Simulation summary

r²SCAN+U run on NaLiNpBr6 (space group P-31c) finished: minimum lithium–bromine bond distance d_min = 2.76 Å, minimum neptunium–bromine bond distance d_min = 2.77 Å, minimum sodium–bromine bond distance d_min = 3.00 Å
DFT-r2SCAN run on Ti3NiIr2GaAl2 (space group Amm2) finished: minimum nickel–aluminum bond distance d_min = 2.41 Å, minimum nickel–gallium bond distance d_min = 2.42 Å, minimum iridium–aluminum bond distance d_min = 2.63 Å, minimum titanium–iridium bond distance d_min = 2.65 Å
DFT-r2SCAN run on Cr5P4 (space group I4/m) finished: minimum chromium–phosphorus bond distance d_min = 2.34 Å
DFT-r2SCAN run on Ru2NbGe (space group I4/mmm) finished: minimum ruthenium–germanium bond distance d_min = 2.69 Å, minimum ruthenium–niobium bond distance d_min = 2.69 Å
r²SCAN+rVV10 run on Ba2Sr5Bi3P2 (space group I4/mmm) finished: minimum strontium–phosphorus bond distance d_min = 2.84 Å, minimum barium–phosphorus bond distance d_min = 3.12 Å, minimum barium–bismuth bond distance d_min = 3.57 Å, minimum strontium–bismuth bond distance d_min = 3.63 Å
r²SCAN+rVV10 run on ZrGeTeSe3 (space group Cmc21) finished: minimum germanium–selenium bond distance d_min = 2.48 Å, minimum tellurium–selenium bond distance d_min = 2.54 Å, minimum zirconium–selenium bond distance d_min = 2.76 Å
DFT-r2SCAN run on Ca3In12Ga (space group P4/mmm) finished: minimum indium–gallium bond distance d_min = 3.22 Å, shortest In–In distance = 3.22 Å, minimum calcium–indium bond distance d_min = 3.29 Å
DFT-r2SCAN run on SrCa2Ga2Al2 (space group R-3m) finished: minimum gallium–aluminum bond distance d_min = 2.61 Å, minimum calcium–gallium bond distance d_min = 3.03 Å, minimum strontium–aluminum bond distance d_min = 3.48 Å